DFT results

gaseous CoCp(vtms)⁻, doublet, anion of: (cyclopentadienyl)(vinyltrimethylsilane)cobalt / ωB97X-D3(BJ) / min. Co-C distance (centre to ligand): 1.953 Å / longest Co–C distance from the central atom to a ligand: 2.139 Å / Cp-Co-vtms angle: 175 degrees
gaseous Co(vtms)(CO)(NO)⁺, doublet, rearranged, cation of: carbonyl(nitrosyl)(vinyltrimethylsilane)cobalt / ωB97X-D3(BJ) / minimum internuclear distance r_min(Co–C): 1.931 Å / internuclear separation R(Co–N): 1.784 Å